Computed values

The reaction B2H6(g) → BH3* + BH3(g) (dissociative adsorption) at two neighbouring top atoms (bare Si and bare Si) on H/Si(111) surface, H-covered everywhere but the reaction site (1.15 nm² cell) was studied in HSE06-D3(BJ)//r²SCAN+rVV10 (remark: not checked against measurements), where its energy of adsorption before reaction, with negative values for bound states equals -0.37 eV and its reaction energy from separated reactants to separated products equals 0.88 eV.

The reaction O-SiH(NMe2)2* + H → O-Si(NMe2)2* + H2 (hydrogen abstraction by a radical; following O-H* + SiH(NMe2)3 → O-SiH(NMe2)2* + HNMe2; the grafted Si is bonded to one O of the surface) on α-cristobalite SiO2(101) with 4.9 single silanols per nm² (1.63 nm² cell) was studied in rev-vdW-DF2//r²SCAN+rVV10 (remark: not checked against measurements), where its energy of adsorption before reaction, with negative values for bound states equals -0.06 eV, its reaction energy from separated reactants to separated products equals -0.68 eV, its energy change from separated reactants to products still adsorbed on the surface equals -0.73 eV and its desorption energy E_des (gaseous product) equals 0.05 eV.